Simulation summary

According to ωB97X-D3(BJ), an intermediate of the gas-phase reaction Hf(N(CH3)2)4 + Si(NH2)4 → Hf(N(CH3)2)3(NH2) + Si(NH2)3(N(CH3)2) (singlet, with both the old and the new bonds; second reactant: a molecular model of an amino group; surface modeled: silicon nitride) has a relative entropy at 298 K and 1 bar (vs. separated reactants) of -237.6 J/(mol K), a length of the additional Hf-N bond between the two reactants of 2.42 Å, a Mayer bond order (MBO) of the additional Hf–N bond linking the reactants of 0.39 and a Hirshfeld group charge Q of the atoms originating from the first reactant of -0.06 e.
At the HSE06 on r²SCAN geometries level, an O atom (bonded to 2 In and 1 Ga; to 3 In and 1 Ga without the defect; 3.79 Å from the defect) at interstitial H (charge -1; as a hydroxyl; nearest metals In at 2.5 Å, In at 2.6 Å, Ga at 2.6 Å, In at 2.6 Å and In at 2.8 Å) in amorphous In-Ga-Zn-O (In:Ga:Zn = 3:2:1) (remark: such values missed their lab check; a learned potential made the glass; it may ionize in a larger cell; metals trap two of the electrons, and in HSE06 such forms are almost never as stable as charge +1) shows an oxygen-17 quadrupolar coupling C_Q of 5.82 MHz.
According to r²SCAN+rVV10, the band of the rock of CH2 bonded to C and N (mixed with the rock of CH3 bonded to C; rock of CH3 bonded to N; the higher in wavenumber of 2 such; one mode per cell) at the reacting site before the step N-Hf(NH2)(NEtMe)2* + NH3 → N-Hf(NH2)2(NEtMe)* + HNEtMe (earlier: Hf(NEtMe)4 binds at N-H and loses NEtMe as HNEtMe, then NH3 replaces the grafted group's NEtMe with NH2, releasing HNEtMe) on β-Si3N4(0001) with 6.0 NH2 and 6.0 NH per nm² (1.5 nm² cell) has a fraction of the band's vibrational character from the assigned motion of 23 %.
According to r²SCAN+rVV10//rev-vdW-DF2, the reaction Rh(acac)(cod)* → Rh(cod)* + acac* on Rh(211) precovered with 7.9 O per nm² (1.78 nm² cell, acac: acetylacetonate, cod: 1,5-cyclooctadiene) (remark: the same calculation in rev-vdW-DF2 missed its lab check on clean surfaces' barriers; the surface itself rearranges; only an estimate, as no saddle converged; the slab's lower magnetic state isn't used) has a barrier height from the adsorbed reactant to the transition state of 0.49 eV.
At the hybrid DFT (HSE06) level, the Y_Zr-Y_Zr complex in HZO (space group Pc) (polar orthorhombic phase, Hf and Zr in alternate (001) planes, charge -1, spin 1/2, about C1 symmetry, nucleus: O with 2 Hf at 2.05 to 2.25 Å and 1 Zr at 2.18 Å, 2.38 Å from the atom with the most spin) (remark: this charge is never the stable one) shows a ¹⁷O principal hyperfine coupling constant (smallest in magnitude) of 3.10 MHz, an intermediate-magnitude principal value of the ¹⁷O hyperfine tensor of 3.81 MHz, a largest-magnitude principal value of the ¹⁷O hyperfine tensor of -112 MHz and a core correction A1c to the ¹⁷O Fermi-contact hyperfine coupling of 32.9 MHz.
At the DFT (r2SCAN) level, scandium-doped InP (F-43m) with a dopant concentration of 3.1×10²⁰ atoms/cm³ (1.56% of the indium replaced) (regular array of uncharged dopant atoms, r2SCAN+rVV10-optimized cell of the undoped host, spin-orbit effects omitted) (remark: not checked against measurements) shows an energy shift of the top of the valence band on doping, with the cores of the host atoms lined up of -0.031 eV, a band-unfolding weight of the VBM state of 97 %, a Sc character of the VBM of 1.1 %, a conduction-band shift ΔEc relative to the undoped crystal, aligned at the host cores of 0.032 eV, a spectral weight retained by the conduction band edge of 98 % and a Sc contribution to the conduction band minimum of 0.1 %.
According to hybrid DFT (HSE06), a Ga vacancy near the interface of Al2O3 on As-terminated In0.5Ga0.5As(001) (8.4 Å into the In0.5Ga0.5As from interface 2, the lower As-terminated (001) face of In0.5Ga0.5As against Al2O3, at a site bonded to 4 As) (remark: one site in one model; this method missed its lab check) has an isotropic hyperfine coupling constant A_iso of the 75As nucleus with the most spin density, charge state -1 of 136.0 MHz.
At the ωB97M-V/SMD//B3LYP-D4 with no outer waters and a literature proton hydration energy level, the dissociation of aqueous [Mg(C3H2O4)(H2O)4] into H⁺ and [Mg(C3H2O4)(OH)(H2O)3]⁻ (ligand, in any protonation state: malonate) (remark: this method missed its lab check; the method's mean absolute error on like measurements is 4.1 log units) shows an acid dissociation constant (pKa) at 25 °C of 14.2 and a standard reaction free energy ΔG° at 25 °C of 80.9 kJ mol⁻¹.
At the HSE06 ΔSCF on r²SCAN+rVV10 geometries level, a surface Zn atom (bonded to 4 O; 2.6 Å below the adsorbate-free surface's top heavy atom) beside the adsorbed product of the step O-BCl2* + H2O → O-BCl(OH)* + HCl (earlier: BCl3 binds at O-H and loses Cl as HCl) on am-InGaZnO4 with a surface OH concentration of 6.9 per nm² (coverage 0.86 × 10¹⁴ cm⁻²) (remark: its lab check passed, but had no case like this; one small patch, and a learned potential made the glass; the surface is metastable, as it has a lower form; its calibration, in a metal, may not carry over; the product may have lower forms) shows a BE(Zn 2p3/2) relative to E_vac of the surface prior to adsorption (single-line experimental calibration) of 1026.19 eV.
According to HISS, interstitial H in amorphous In-Sn-Zn oxide (In:Sn:Zn = 3:1:2) (remark: a learned potential made the glass; not checked against measurements) has a site-to-site standard deviation of the minimum single-hop proton migration barrier to another O, q = +1 of 0.23 eV.
According to r²SCAN+rVV10, an α-In2Se3-type Ga2Se3 monolayer (at +1% biaxial strain, in a form with both metals fourfold, on the polar form's lattice) (remark: not checked against measurements) has an energy relative to the polar phase of 16.57 meV per 5-atom cell.
According to rev-vdW-DF2//r²SCAN+rVV10, the reaction Zr(dmae)* + 3 F* → ZrF3(dmae)(g) (dmae = 2-dimethylaminoethoxide) at the added Zr atom (originally bonded to 6 F) on β-ZrF4(100) with one added ZrF4 unit (1.54 nm² cell) (remark: not checked against measurements) has an etch product desorption energy of 2.25 eV.
At the HSE06 ΔSCF level, a Hf atom (bonded to 6 O at 2.00 to 2.20 Å; 2.5 Å from the defect's centre; 4.9 Å into the amorphous HfO2 from the interface) at an O vacancy (charge +2; 3.3 Å into the amorphous HfO2 from the interface) in a stack of non-crystalline HfO2 layer over a non-crystalline InGaZnO4 underlayer (remark: atoms' shifts narrowly missed their lab check; one small model of the interface; the frozen core made Hf's shifts 21% too large in test molecules) shows a Hf 4f BE shift vs. the same atom without the defect of 0.37 eV.
At the level of a mean-field microkinetic model on r²SCAN+rVV10//rev-vdW-DF2 (worse than guessing on published processes), the thermal ALD process for Mo5Si3 with MoBr4 as the first precursor and SiH3CH3 as the second reactant on Si-terminated Mo5Si3(110) (doses: 10 Pa for 2 s then 100 Pa for 10 s, with 5 s purges) (remark: this model missed its lab check; growth from the precursor alone may be false; some by-products' volatility is assumed; saturation is unsure, as dense layers rebuild the surface; no growth of Mo5Si3, with solid C favoured; that may be false, as this functional puts deposition too far uphill) shows a net number of Mo atoms deposited per unit area per cycle at 100 °C of 0.00 atoms/nm², a net number of Si atoms deposited per unit area per cycle at 100 °C of 0.00 atoms/nm², a net number of Mo atoms deposited per unit area per cycle at 200 °C of 0.00 atoms/nm², a net number of Si atoms deposited per unit area per cycle at 200 °C of 0.00 atoms/nm², a net number of Mo atoms deposited per unit area per cycle at 300 °C of 0.00 atoms/nm² and a net number of Si atoms deposited per unit area per cycle at 300 °C of 0.00 atoms/nm².
According to ωB97M-V/SMD//B3LYP-D4, Si–N bond scission in aqueous Si(CH3)3-NHSiH3, a molecular model of SiCN, by H2O with the aid of NH3 (plus 3 explicit H2O, etchant conc. 1 M, proceeding associatively) (remark: this method missed its lab check) has an electronic complexation energy (reactant complex minus separated reactants) of -28.8 kJ mol⁻¹, an Eel(TS1, Si-O formation) − Eel(separated reactants) of 50.3 kJ mol⁻¹, an electronic energy change on forming the intermediate adduct from the isolated reactants of 42.3 kJ mol⁻¹, an electronic energy of TS2 (Si-N bond cleavage and H transfer) relative to the separated reactants of 45.5 kJ mol⁻¹ and an electronic energy of the product complex relative to the isolated reactants of -65.8 kJ mol⁻¹.
According to a mean-field microkinetic model on RPBE//rev-vdW-DF2 (worse than guessing on published processes), thermal ALD of Cu on Cu(111) from Cu(hfac)2, then NH3, then H2 (doses: 10 Pa for 2 s then 100 Pa for 10 s then 100 Pa for 10 s, with 5 s purges, hfac: hexafluoroacetylacetonate) (remark: this model missed its lab check; the precursor already loosens a ligand as it lands; the model has no sink for the precursor's carbon, so any that stays limits growth; no growth of Cu; that may be false, as this functional puts deposition too far uphill) has a net number of Cu atoms deposited per unit area per cycle at 100 °C of 0.00 atoms/nm², a net number of Cu atoms deposited per unit area per cycle at 200 °C of 0.00 atoms/nm², a net number of Cu atoms deposited per unit area per cycle at 300 °C of 0.00 atoms/nm² and a net number of Cu atoms deposited per unit area per cycle at 400 °C of 0.00 atoms/nm².
According to DD-r²SCAN, a Cd_Ga center in beta-gallium(III) oxide (space group C2/m) (ground-state structure at each charge state q) (remark: not checked against measurements) has an ε(+/0) − Ev of 1.26 eV, a linear pressure coefficient of ε(+1/0) − E_VBM of -4 meV/GPa and a d[EC − ε(+1/0)]/dP of 49 meV/GPa.
At the BEEF-vdW on rev-vdW-DF2 geometries level, an ordered monolayer of the thiol C8H18S (R-SH → RS* + ½ H2, R = octyl) on bare TiC(100) (5.36 molecules per nm², 1 per cell) (remark: not checked against measurements) shows a grafting energy per molecule from the vapour onto the ungrafted surface (favourable when negative) of -0.73 eV and a work function Φ of the uncoated substrate of 4.64 eV.
According to HSE06 on r²SCAN+rVV10 geometries, rutile TiO2 with 1 In for Ti and 1 Ta for Ti in 16 formula units (lowest arrangement found, stress-free, space group Cm) (remark: not checked against measurements; the rutile cell can't hold a distortion that may lower it) has a computed E_gap of 3.40 eV.
At the HSE06 on r²SCAN geometries level, an In atom (bonded to 5 O; 2.87 Å from the defect) at interstitial H (charge -1; as a hydroxyl; nearest metals In at 2.4 Å, Zn at 2.5 Å, In at 2.7 Å, In at 2.9 Å and In at 2.9 Å) in indium zinc oxide (amorphous, 5 In per 1 Zn) (remark: such values missed their lab check, which had only other elements; a learned potential made the glass; it may ionize in a larger cell; metals trap two of the electrons, and in HSE06 such forms are almost never as stable as charge +1) shows an indium-115 quadrupolar coupling C_Q of 133 MHz.
According to r²SCAN+rVV10//rev-vdW-DF2, the dissociation of adsorbed OCHCH2CO into adsorbed CHCH2CO and O on Ir(100) (remark: not checked against measurements) has a reaction energy E_rxn, non-interacting separate adsorbates of -0.22 eV.
According to DFT (r2SCAN), an In atom (bonded to 6 O; 2.78 Å from the defect) at interstitial H (charge +1; as a hydroxyl; nearest metals In at 2.5 Å, In at 2.6 Å, Zn at 2.7 Å, In at 2.8 Å and Zn at 2.9 Å) in amorphous In-Zn oxide (In:Zn = 2:1) (remark: not checked against measurements; a learned potential made the glass; without the cell's charged background, about 0.2 eV higher per unit of positive charge; with the core hole its sign may differ) has an initial-state chemical shift of the In 1s binding energy from its mean in the defect-free film of 0.26 eV and a change in the atom's initial-state In 1s binding energy on introducing the defect of 0.17 eV.
According to TASK, an O vacancy near the interface of orthorhombic HfO2(100) on amorphous SiO2 (3.0 Å into orthorhombic HfO2 from interface 1, site bonded to 4 Hf) (remark: one site in one model; the same calculation in HSE06 missed its lab check) has a (+2/+1) charge transition level above the VBM of orthorhombic HfO2 of 3.50 eV, a (+1/0) charge transition level above the VBM of orthorhombic HfO2 of 3.75 eV and a (0/-2) charge transition level above the VBM of orthorhombic HfO2 of 4.98 eV.
According to PBEsol ΔSCF on r²SCAN+rVV10 geometries, a surface Al atom (bonded to 5 O; 3.6 Å below the adsorbate-free surface's top heavy atom) beside intact adsorbed Ti(OiPr)4 on am-Al2O3 with a surface OH concentration of 7.2 per nm² (coverage 0.45 × 10¹⁴ cm⁻²) (remark: its lab check passed, but had no case like this; one small patch, and a learned potential made the glass; the surface is metastable, as it has a lower form; its calibration, in a metal, may not carry over; a bond of the surface opens) has a BE(Al 2p3/2) relative to E_vac of the surface prior to adsorption (single-line experimental calibration) of 79.05 eV.